* tetragonal TaNbW₃ in I4mm: DFT-PBEsol ρ0λ within the basal plane 7.392 10⁻¹⁶ Ω m², ρ × λ parallel to the c axis 10.59 10⁻¹⁶ Ω m², Poisson's ratio (Hill) 0.320, vL (polycrystal) 4.981 km s⁻¹, transverse sound velocity vt of the polycrystalline aggregate 2.561 km s⁻¹, Debye temperature from elastic constants 336.6 K